DFT results

Crystal  Symmetry  Method  Formation energy [eV/atom]
Rb2CuCl4  #64  MS2  -1.49
CsCl-type TmAu  #221  vdW-DF-cx  -0.92